First-principles data

C10H6Ga2F4N4 [C2/m, #12] (+1.5% strain applied along the [001] axis) was studied in rVV10, where its ΔE vs. the undeformed cell equals 0.047 meV atom⁻¹ and its axial stress under uniaxial loading (tensile positive) equals 0.048 GPa.
cadmium(II) telluride [P42/mnm, #136] (strained +3.38% in shear between [001] and [110]) was studied in PET-OMat-S (machine-learned potential), where its ΔE vs. the undeformed cell equals 1.237 meV atom⁻¹ and its shear stress equals 0.312 GPa.
Li2ZnTi3O8 [P213, #198] ((001) plane strained biaxially by -1.6%) was studied in PET-MAD-S 1.6 (machine-learned potential), where its ΔE vs. the undeformed cell equals 2.986 meV atom⁻¹ and its average in-plane normal stress (+ tensile, − compressive) equals -2.989 GPa.
Li2AgAsSeS3 [Cm, #8] ((100) plane strained biaxially by -1.2%) was studied in r²SCAN, where its ΔE vs. the undeformed cell equals 1.783 meV atom⁻¹ and its average in-plane normal stress (+ tensile, − compressive) equals -1.024 GPa.